Calculated properties

[DFT (r2SCAN)] Cu/TiN/Cu via interface, fcc Cu(111) on both sides, with 2 atomic planes of rock-salt TiN(001), lowest layer named first, shared in-plane supercell holding 5:3:5 surface cells, peak strain 2.3%, angle between close-packed rows across the lower interface 14°, across the upper 14°, metal on both sides oriented alike (remark: an idealized interface): interlayer spacing (between the TiN and the upper Cu) = 2.41 Å, shortest N-Cu distance (between the TiN and the upper Cu) = 2.17 Å, shortest Ti-Cu distance (between the TiN and the upper Cu) = 2.61 Å
[ωB97M(2)//PBE0-D3(BJ)] gas-phase reaction SiH2Cl2 + HF → SiHFCl2 + H2 (remark: not checked against measurements; the barrier from the reactants' complex may be much higher): activation enthalpy at 298 K (one step, from separated reactants) = 130.0 kJ/mol
[transition-state theory on r2SCAN+rVV10] bare Ru(0001), (benzene)(1,3-cyclohexadiene)ruthenium adsorbed on a full inhibitor layer of acetylacetone (enol) (bound by Hacac → C5H7O2* + ½ H2; 2.5 per nm²), 1.57 nm² cell, gas at 10 Pa (remark: not checked against measurements; with estimated vibrations): log10 of the equilibrium fractional coverage by the intact molecule, ignoring reactions (250 °C) = -6.3
[r2SCAN+rVV10] TiN(111) covered by a complete O layer continuing the N sublattice, with H on one third of the O atoms, tetrakis(dimethylamido)molybdenum adsorbed, supercell area of 0.93 nm² (remark: not checked against measurements; a lower, reacted state exists): molecular adsorption energy (negative if bound) = -1.16 eV
[HSE06-D3(BJ)//r2SCAN+rVV10] amorphous HfO2 with 6.7 OH per nm², MoCl5 adsorbed on a full inhibitor layer of ethanol (bound by EtOH + OH* → C2H5O* + H2O; 5.9 per nm²), less one molecule per cell,, 1.19 nm² cell (remark: not checked against measurements; its electronic state is in doubt; one patch of a glass that a learned potential made; the adsorbed precursor has a lower state, perhaps behind a barrier): molecular adsorption energy (negative if bound) = -0.77 eV
[detailed balance with unit sticking on rev-vdW-DF2] AlCpCl2 adsorbed on Al-terminated γ-TiAl(110) (remark: this method missed its lab check on binding energies): log10 of the desorption rate constant in s⁻¹ (200 °C) = -3.4, log10 of the desorption rate constant in s⁻¹ (300 °C) = 0.2, log10 of the desorption rate constant in s⁻¹ (400 °C) = 2.7
[PBE0-D3(BJ)] the gas-phase reaction GeH2(thf) → GeH2 + THF, thf: tetrahydrofuran: Ge-O distance to the leaving ligand in the reactant = 2.141 Å, total Wiberg-Mayer bond order to the leaving ligand = 0.38, relaxed force constant of the bond that breaks = 73 N/m, Bader charge on the leaving ligand in the reactant = 0.06 e, electronic dissociation energy to unrelaxed fragments = 89 kJ/mol
[r2SCAN+rVV10] Ag adatom on a free-standing 1T-ZrS2 monolayer with a nearest-neighbour S divacancy across the layer, one vacancy in the top and one in the bottom face, at the first-order saddle point of the penetration path: deformation energy of the sheet = 0.47 eV
[rev-vdW-DF2 on r2SCAN+rVV10 geometries] lone Sr atom on substrate-free pristine single-layer graphene (remark: the same calculation in r2SCAN+rVV10 missed its lab check; may not be converged): binding energy (at its deepest site, against the free atom, positive if bound) = 0.93 eV, energy relative to the free atom (at the transition state for passing through) = 11.60 eV
[ωB97M-V//ωB97X-D3(BJ)] gas-phase dissociation InCl2(OPh) → InCl(OPh) + Cl (remark: not checked against measurements): bond dissociation energy at 0 K = 3.69 eV
[DFT (r2SCAN)] amorphous InGaZnO4, O atom (bonded to 2 Ga and 2 Zn; 2.77 Å from the defect) at interstitial H (charge +1; as a hydroxyl; nearest metals Ga at 2.5 Å, Zn at 2.6 Å, Zn at 2.7 Å, In at 2.7 Å and Zn at 3.1 Å) (remark: not checked against measurements; a learned potential made the glass; without the cell's charged background, about 0.2 eV higher per unit of positive charge; with the core hole its sign may differ): initial-state O 1s binding-energy shift (relative to its element's mean in the defect-free film) = -0.17 eV, initial-state O 1s binding-energy shift (relative to the same atom without the defect) = 0.09 eV
[r2SCAN+rVV10] α-cristobalite SiO2(101) with 4.9 single silanols per nm², etch step (*O)SiF3 + CF4(g) → *OCF3 + SiF4(g) (CF4 breaking the last Si-O back bond; once the site has reacted with 2 HF), 1.63 nm² cell (remark: not checked against measurements): adsorption energy before reaction (negative if bound) = -0.25 eV, reaction energy (from the separated reactants to the separated products) = -0.06 eV, reaction energy (from the separated reactants to the adsorbed products, before desorption) = -0.25 eV, desorption energy of the gaseous product = 0.18 eV